First-principles data

DD-PBE0 on HSE06 geometries predicts that a C–F defect pair (C<sub>O</sub>–F<sub>O</sub>) in baddeleyite (O<sub>2</sub>Zr) (charge 0, spin 1/2, on the O site with 4 Zr at a mean 2.21 Å and the O site with 3 Zr at a mean 2.09 Å, about C1 symmetry, nucleus: Zr with 5 O at 2.09 to 2.17 Å, 1 F at 2.22 Å and 1 C at 2.24 Å, 2.24 Å from the atom with the most spin) (remark: this charge is never the stable one) has a ⁹¹Zr nuclear quadrupole coupling constant (NQCC) of -38.9 MHz and a ∫(ρ↑ − ρ↓) dV over the atom's Voronoi cell of 0.065 electrons.